Computed values

- Y4TiO4Se4 in C2/m, electron carriers: HSE06 + spin-orbit coupling highest power factor over relaxation time (300 K) 15 ×10¹⁰ W/(m K² s), highest power factor over relaxation time (600 K) 25 ×10¹⁰ W/(m K² s), highest power factor over relaxation time (900 K) 29 ×10¹⁰ W/(m K² s)
- antiperovskite Ni3InN, free holes: HSE06 + spin-orbit coupling highest power factor over relaxation time (300 K) 2.3 ×10¹⁰ W/(m K² s), highest power factor over relaxation time (600 K) 8.2 ×10¹⁰ W/(m K² s), highest power factor over relaxation time (900 K) 15 ×10¹⁰ W/(m K² s)
- YAgSe2 in P212121, holes: HSE06 + spin-orbit coupling highest power factor over relaxation time (300 K) 3.0 ×10¹⁰ W/(m K² s), highest power factor over relaxation time (600 K) 8.5 ×10¹⁰ W/(m K² s), highest power factor over relaxation time (900 K) 18 ×10¹⁰ W/(m K² s)
- BaAs2 in Pc, electron carriers: r2SCAN + spin-orbit coupling (remark: The undoped crystal's own electrons and holes change the coefficient by 10 μV/K or more up to 10¹⁸ per cm³ at 600 K and up to 10¹⁹ at 900 K, and the second set's often at heavier doping and lower temperature too. Those values hang on the gap, and on giving electrons and holes the same relaxation time. r2SCAN usually makes a gap too narrow. HSE06 gives these bands a gap of 0.82 eV) highest power factor over relaxation time (with a coefficient of at least 100 microvolt per K, 300 K) 3.5 ×10¹⁰ W/(m K² s), highest power factor over relaxation time (with a coefficient of at least 100 microvolt per K, 600 K) 14 ×10¹⁰ W/(m K² s)